Within HSE06 (partly with r²SCAN force constants) + T-matrix and Boltzmann transport, calcium on the carbon site (Ca_C) in 3C-silicon carbide (charge +3, 1 unpaired electron, Ca relaxed off the site, no free-carrier scattering) (remark: the same calculation in r2SCAN missed its lab check on dopants that give free carriers; the defect's scattering is probably a little low; leaves out scattering by the defect's spin or reorientation; may not be converged in the phonon mesh; rough, as it's largely extrapolated to long waves; from a small supercell, whose images affect the defect strongly) is found to have a 300 K lattice thermal conductivity at a defect density of 1E21 cm-3 of 51.9 W/(m·K). the gas-phase reaction CF₃Br⁻ → CF₃⁻ + Br was studied in ωB97M-V//ωB97X-D3(BJ) (remark: not checked against measurements), where its 0 K dissociation energy equals 1.93 eV. Tungsten on the gallium site (W_Ga) in GaN (gallium(III) nitride) (net spin 0 μB at charge +3 and 1 μB at charge +2) was studied in HSE06 + one-dimensional multiphonon theory (remark: other routes probably dominate; the repulsion is overstated; such values missed their lab check badly, and real capture can be far faster), where its direct non-radiative multiphonon capture cross-section for holes at room temperature, defect initially in charge state +2 equals 1.8e-23 cm², its direct non-radiative multiphonon capture cross-section for holes at 450 K, defect initially in charge state +2 equals 1.6e-22 cm², its nonradiative hole capture coefficient at room temperature, direct multiphonon emission, for a centre initially in charge state +2 equals 1.8e-16 cm³/s and its E_a(σ_p) near 300 K, q = +2 before capture equals 0.14 eV. A Zr atom (bonded to 7 O at 2.02 to 2.28 Å; 3.0 Å from the defect's centre; 3.2 Å into the amorphous ZrO2 from the interface) at an O vacancy (charge +2; 1.7 Å into the amorphous ZrO2 from the interface) in a stack of a-ZrO₂/a-Al₂O₃ stack was studied in r²SCAN ΔSCF on HSE06 geometries (remark: atoms' shifts narrowly missed their lab check; one small model of the interface; includes a wider rearrangement of the stack), where its core-level shift (CLS) of Zr 3d from its mean binding energy inside the pristine (defect-free) amorphous ZrO₂ equals 0.53 eV. Within DD-PBE0, N on O's site in amorphous In-Ga-Zn oxide (In:Ga:Zn = 4:1:1) (at an O site originally bonded to In at 2.14 Å, In at 2.18 Å, In at 2.24 Å, In at 2.40 Å) (remark: a learned potential made the glass; not checked against measurements, and a related check on crystals missed; a single hole may be bound too weakly; one site in one model) is found to have an effective Hubbard correlation energy U of the defect of 0.03 eV. the CH₃N(CH₂)CH₂CN(CH₃)CH₃ + O → CH₃N(CH)CH₂CN(CH₃)CH₃ + OH reaction with all species adsorbed on Ni(111) was studied in RPBE//rev-vdW-DF2, where its reaction barrier referenced to the separately adsorbed reactants equals 1.46 eV. Within PBEsol on r²SCAN geometries, nickel on the nitrogen site (Ni_N) in Nb₂N (diniobium nitride) in P-31m, no. 162 (the lowest of the inequivalent sites, rich limits set by the pure elements or spontaneous vacancies, ignoring other compounds) (remark: not checked against measurements) is found to have an E_sol(Ni), Nb-rich, μ_Ni = E_bulk(Ni) of 2.38 eV and an E_sol(Ni), N-rich, μ_Ni = E_bulk(Ni) of 5.60 eV. Within transition-state theory on rev-vdW-DF2//r²SCAN+rVV10, the reaction H* + H* → H2(g) (recombinative desorption) at neighbouring atoms of two dimers in one row (Si-H and Si-H) on otherwise clean Si(001)-2×1 having one Sb atom as dimer partner of the first atom (2.36 nm² cell) (remark: r2SCAN+rVV10 missed its lab check on barriers; a bare dimer is flat rather than buckled in some state) is found to have a log10 of k in 1/s for the activated step at a temperature of 400 °C of -0.8, a log10 of k in 1/s for the activated step at a temperature of 600 °C of 2.6, a log10 of k in 1/s for the activated step at a temperature of 800 °C of 4.8 and a log10 of k in 1/s for the activated step at a temperature of 1000 °C of 6.3. Within r²SCAN, the hafnium-silicon pair (Hf_Si–Si_N) in beta-silicon nitride (charge +4, Cs symmetry, local vibrational mode: the 4th highest of 4 found about its light atoms, mostly of atoms other than the defect's Si, in a phonon gap) (remark: its lab check passed, but had no case like this; further local modes may be missing; may lie within the host's longitudinal optical band) is found to have a ν_harm of 764 cm⁻¹. SiMe2Cl2 adsorbed on α-cristobalite SiO2(101) with 4.9 single silanols per nm² (coverage 0.61 per nm², intact) was studied in r²SCAN+rVV10, where its net charge of the adsorbed species by Bader partitioning equals 0.04 e and its adsorbate-induced shift of the vacuum level equals -0.02 eV. the second intermediate along the pathway by which H₃PO₄ breaks the In–N bond of In(OH)₂(H₂O)-NHIn(OH)₂(H₂O) (a cluster representing InN) in water (3 further explicit waters, etchant at 1 mol/L, a path on which the metal first binds the new group; at this point: with the bond whole and a new group other than water on the metal) was studied in ωB97M-V/SMD//B3LYP-D4, where its Wiberg index of the scissile In–N bond to the leaving group equals 0.43, its q_IAO(central In) equals 1.55 e and its IAO charge on the leaving N equals -1.00 e. Within LAK + Landauer transport, F at the Σ5 (310)[001] symmetric tilt grain boundary in fcc Cu (substituting for Cu, 1.24 solute atoms per nm²) (remark: the same calculation in r2SCAN missed its lab check on pure metals' clean boundaries; may not be converged) is found to have an added area-specific resistance vs. the undoped boundary of 0.109 fΩ m², an area-specific resistance of 0.266 fΩ m², an average electron reflection coefficient of 23.3 % and a conductance per area from the Landauer formula of 0.8751 ×10¹⁵ S/m². polar orthorhombic (Pca21) Hf₀.₅Zr₀.₅O₂ with In on 18.8% of the cation sites and compensating vacancies on 4.69% of the O sites (stress-free, one quasi-random Hf13Zr13In6O61 cell) was studied in r²SCAN+rVV10 (remark: the polar phase is strongly distorted; a more distorted form of the stress-free polar phase is lower), where its V per cation equals 33.68 Å^3 and its mean polar displacement of the anions from their fluorite sites equals 0.227 Å. the gas-phase dissociative ionization e⁻ + Si(allyl)H3 → SiH3⁺ + allyl + 2 e⁻ was studied in CCSD(T)//ωB97X-D3(BJ) (remark: not checked against measurements), where its thermochemical threshold at 0 K equals 11.16 eV. Within r²SCAN+rVV10 with HSE06 band edges, interstitial Ti in 2H-MoS2 in P63/mmc (remark: a lower state may be missing; less sure for a partly filled d or f shell; a charge may not be stable) is found to have a (2+/3+) CTL above the VBM of 0.19 eV and a (2+/3+) CTL below the CBM of 1.29 eV. Within rev-vdW-DF2 on r²SCAN+rVV10 geometries, one Ni atom on free-standing monolayer 1H-WSe2 with two neighbouring empty Se columns (remark: the same calculation in r2SCAN+rVV10 missed its lab check) is found to have an E_bind at the most favourable binding site, free-atom reference, positive when bound of 4.32 eV, an E_TS (through-sheet penetration, free atom = 0) of -3.32 eV, an energy change from an adatom on the pristine sheet to the most stable site of -1.54 eV and an energy relative to an adatom on the pristine sheet at the transition state for passing through of -0.54 eV. Within r²SCAN on r²SCAN+rVV10 geometries, a surface Ga atom (bonded to 3 O, and to O of the adsorbate; 1.3 Å below the adsorbate-free surface's top heavy atom) beside intact adsorbed CO2 on a-InGaZnO₄ (6.9 OH/nm²) (coverage 0.86 per nm²) (remark: one small patch, and a learned potential made the glass; the surface is metastable, as it has a lower form; at best metastable, as a reacted form is lower; a bond of the surface opens) is found to have a net Bader charge of the gallium atom in the ground state of 1.91 e and a final-state Bader charge of Ga, including the core-hole charge of 2.31 e. gaseous GeMe3(NCO) (name: (isocyanato)trimethylgermane) was studied in PBE0-D3(BJ)//ωB97X-D3(BJ) (remark: not checked against measurements), where its vertical IP equals 9.73 eV and its IP_ad equals 9.31 eV. Within GGA-PBEsol, polar orthorhombic (Pca21) HfO2 with Al on 6.25% of the cation sites and Ta on 6.25% of the cation sites ((001) film at -2% biaxial strain, one quasi-random Hf28Al2Ta2O64 cell) (remark: not checked against measurements) is found to have a unit-cell edge length a of 5.125 Å, a b-axis lattice parameter of 4.881 Å and a cell parameter c of 5.086 Å. Within r²SCAN+rVV10, polar orthorhombic (Pca21) ZrO₂ with Ca on 3.12% of the cation sites and compensating vacancies on 1.56% of the O sites ((001) film at -2% biaxial strain, one quasi-random Zr31CaO63 cell, uniform polarization reversal through the tetragonal structure) is found to have a volume per cation site at the transition state of 33.14 Å^3 and a calculated band-gap energy (at the transition state) of 4.21 eV. Within LC-ωPBE-D3(BJ)/SMD//B3LYP-D4, the breaking of the Si-O bond in a cluster model of SiO₂, Si(OSiH₃)₂F-OSiH₃, on reaction with H₂PO₄⁻ in the aqueous phase (3 further explicit waters, etchant at 1 mol/L, associative path) (remark: this method missed its lab check) is found to have an activation free energy at 25 °C (largest rise from the reactants or any earlier minimum) of 35.5 kJ mol⁻¹ and a log10 of the Eyring rate constant per bond (s⁻¹) at 25 °C and 1 M etchant of 6.6. the isolated neutral Ca–Sr diatomic system (lowest electronic state found) was studied in scalar-relativistic r²SCAN, where its relative energy E_rel of the second-lowest vs. the lowest electronic configuration found at 4 Å equals 0.47 eV. the isolated neutral Sr–Xe diatomic system (lowest electronic state found, relative to the separate atoms) was studied in scalar-relativistic Hartree-Fock (remark: not checked against measurements), where its pair interaction energy at an interatomic distance of 0.8 Å equals 634.9 eV, its pair interaction energy at an interatomic distance of 0.9 Å equals 410.9 eV, its pair interaction energy at an interatomic distance of 1 Å equals 279.9 eV, its pair interaction energy at an interatomic distance of 1.1 Å equals 197.0 eV, its pair interaction energy at an interatomic distance of 1.2 Å equals 141.1 eV and its pair interaction energy at an interatomic distance of 1.3 Å equals 102.2 eV. Within LC-ωPBE-D3(BJ)/SMD//B3LYP-D4, the aqueous cleavage of the Si-N bond of Si(NH2)2F-NHSiH3 (a cluster model of silicon nitride) by HF (1 further explicit water, etchant at 1 mol/L, an alternative to the lowest path found, associative path) (remark: this method missed its lab check; ωB97M-V's Si-N barriers are far below those from measured etch rates) is found to have an activation free energy at 25 °C (largest rise from the reactants or any earlier minimum) of 95.4 kJ mol⁻¹. Within ωB97M-V//ωB97X-D3(BJ), the reaction NiCl₂(g) + e⁻ → NiCl(g) + Cl⁻(g) (remark: not checked against measurements; an electronic state is unsure) is found to have a thermochemical threshold at 0 K of 0.15 eV. BHOC(CF₃)(CHC(CF₃)(O))* → hfac* + BH* on Ir(211) (hfac: hexafluoroacetylacetonate) was studied in optB88-vdW//rev-vdW-DF2 (remark: the same calculation in rev-vdW-DF2 missed its lab check), where its transition-state energy relative to the adsorbed reactant equals 0.98 eV. 4H-SiC (P63mc) doped with phosphorus to 3.0×10²¹ cm⁻³ (6.25% of the carbon sites) (periodic array of neutral dopants, site beside 4 Si (hexagonal), at the undoped r2SCAN lattice, a competing form, moved to the site beside 4 Si (quasi-cubic), site symmetry 3m) was studied in r²SCAN (remark: not checked against measurements), where its relative energy ΔE with respect to the lowest-energy configuration of site symmetry 3m equals 0.07 eV, its average P nearest-neighbor distance equals 2.145 Å and its P off-center displacement equals 0.02 Å. Within scalar-relativistic ωB97M-V, the isolated neutral P–Cd diatomic system (lowest electronic state found, classical scattering by the repulsive part of the potential, by centre-of-mass energy) (remark: not checked against measurements) is found to have a diffusion cross-section Q⁽¹⁾ at E = 100 eV of 3.82 Å², a diffusion cross-section Q⁽¹⁾ at E = 300 eV of 2.35 Å², a diffusion cross-section Q⁽¹⁾ at E = 1000 eV of 1.23 Å² and a diffusion cross-section Q⁽¹⁾ at E = 3000 eV of 0.591 Å². Within optB88-vdW//rev-vdW-DF2, the loss of one O atom from adsorbed PFO to the Rh(111) surface, leaving PF* and O* (remark: not checked against measurements) is found to have a reaction energy E_rxn, non-interacting separate adsorbates of 0.11 eV. Within LDA, Mg-doped wurtzite ZnO with Mg on 16.7% of cation sites ((0001) film at -3% biaxial strain, one quasi-random Zn40Mg8O48 cell, uniform polarization reversal through the layered hexagonal structure) is found to have a switched charge density along c divided by two (P_s) of 100.5 μC cm⁻². Within HSE06 on r²SCAN+rVV10 geometries, zb-Ga₀.₇₅Sc₀.₂₅N:La with La on 16.7% of cation sites (stress-free, one quasi-random Ga28Sc12La8N48 cell) (remark: not checked against measurements) is found to have an energy relative to the wurtzite phase of 58.3 meV per formula unit. Ru-for-Cu substitution in amorphous Cu₅₀Zr₅₀ (mean over sites) was studied in PBEsol on r²SCAN geometries (remark: the same calculation in r2SCAN missed its lab check; a learned potential made the glass; some hops end in hardly any well; only 1 site gave a value; sites were chosen for an easy hop of the host's atom), where its vacancy-mechanism activation energy referenced to Cu self-diffusion, ΔE_m − E_b with E_b positive for attraction equals -0.15 eV.